| compound | symmetry | method | remark | ΔEf [eV per atom] |
|---|---|---|---|---|
| monoclinic CdZn2HgSe3Te | Cc | r2SCAN meta-GGA | - | -0.58 |
| tetragonal NiAu8 | I4/mmm | BEEF-vdW | doubtful: it includes the strain energy of another functional's geometry | 0.06 |
| Nb4Au3 | P6/mmm | RPA@r2SCAN | - | 0.05 |
| LaYAl2O6 | P4/mmm | r2SCAN+rVV10 | doubtful: it includes the strain energy of another functional's geometry | -3.71 |